According to HSE, KTe₂F₉ [No. 2] has a theoretical lowest direct bandgap of 6.18 eV, a theoretical electronic band gap Eg with SOC included of 6.06 eV and a theoretical Eg^dir (with SOC) of 6.08 eV.
According to HSE, RbKSe3 [Cmc21] has a theoretical lowest direct bandgap of 1.72 eV and a theoretical electronic band gap Eg with SOC included of 1.60 eV.
According to HSE, SnFr₂Cl₄ [No. 139] has a theoretical lowest direct bandgap of 2.03 eV, a theoretical electronic band gap Eg with SOC included of 1.85 eV and a theoretical Eg^dir (with SOC) of 1.85 eV.
At the HSE level, K3NaNp2Se6 [C2/m] shows a theoretical lowest direct bandgap of 2.35 eV.
At the r²SCAN+U level, 6H-CsNiF3 [P63/mmc] shows a theoretical lowest direct bandgap of 5.02 eV.
According to HSE, Fe₂MnTlBr₈ [No. 8] has a theoretical lowest direct bandgap of 1.66 eV and a theoretical electronic band gap Eg with SOC included of 1.64 eV.
At the r²SCAN+rVV10 level, CdK₂BrCl₃ [No. 71] shows a theoretical lowest direct bandgap of 4.06 eV.
According to HSE, AgRa₂F₈ [No. 71] has a theoretical lowest direct bandgap of 2.81 eV and a theoretical electronic band gap Eg with SOC included of 2.78 eV.